Calculated properties

compound; case; theory; remark; ΔE relative to the stoichiometric interface, H2 reference at 0 K, uncorrected [eV per H added]
shorted Hf0.5Zr0.5O2-based FeCAP (Pca21 phase, (111) orientation) with Pt(111) electrodes; 6 cation planes thick, ordered alloy, fcc Pt strained to fit the film, abrupt single-domain model, polarization counted from cubic fluorite, with 1/2 H added for each outermost cation at its top interface, polarized toward the top interface; PBEsol on r²SCAN+rVV10 geometries; "not checked against measurements; an electrode reconstructed; an electrode reconstructed in the reference capacitor; includes any change in the interface's reconstruction"; -0.25